Simulation summary

* MoAl<sub>3</sub> (P6<sub>3</sub>/mmc): EAM (force field) (remark: doubtful: the cell is unstable against strain in DFT) bulk modulus K 67 GPa